With HISS+SOC, we obtain for a thin film exposing the (101) face of ZnAg4Ca5 (slab thickness ca. 7 Å, Miller indices {510} in the underlying cubic lattice, Li substitution at the outermost Ag positions) a DOS within ~0.2 eV of EF of 0.605 states/eV per atom.
With TM, we obtain for a (010)-oriented surface of monoclinic Ti2Te3 (#12) (5.6 Å thick film) a DOS within ~0.2 eV of EF of 0.632 states/eV per atom.